Calculated properties

formula & symmetry & theory & spectral width of the hyperbolic region [eV] & chroma C* & lightness L* & CIE a* & CIELAB yellow-blue coordinate b* & minimum ħω_p over polarizations [eV] \\
\hline
hexagonal TmTa$_{2}$B$_{6}$ & P6/mmm & DFT (r2SCAN) & 0.00 & 2 & 74.9 & 2 & 2 & 6.25 \\
V$_{2}$GaC MAX phase & - & DFT (r2SCAN) & 0.00 & 2 & 76 & -2 & -1 & 2.77 \\
tetragonal Pd$_{5}$Ag$_{2}$Sb & I4/mmm & DFT (r2SCAN) & 0.00 & 3 & 82 & 1 & 3 & 4.30 \\